When Ir2CoNiCu2Al6 (space group I4mm) is calculated with AM05, the volume is 12.6 Å³/atom.
When SrCaZnAs2 (space group Cmc2_1) ((100)-plane biaxial strain: +1.6%) is calculated with DD-r2SCANH, the computed band gap is 1.54 eV.
We ran HSE06 on BiTaSe4 (space group I4_1/a) and found that its computed smallest direct gap is 1.088 eV.
We ran r2SCAN on RbIrS2 (space group P-3m1) (with the lattice vectors of KIrS2) (remark: without LO-TO splitting) and found that its top optical phonon is 362 cm-1.